compound & symmetry & case & method & remark & isotropic ¹¹⁹Sn hyperfine coupling constant A$_{iso}$ [MHz] & anisotropic ¹¹⁹Sn hyperfine coupling constant b (A∥ = a + 2b) [MHz] \\
\hline
rutile SnO2 & P42/mnm & Ta on Sn's site next to a vacancy of Sn, charge -2, spin 1/2, about C1 symmetry, nucleus: Sn with 6 O at 1.97 to 2.10 Å, 5.07 Å from the atom with the most spin & hybrid DFT (HSE06) & the isotropic part lacks core polarization & 13.8 & -0.95 \\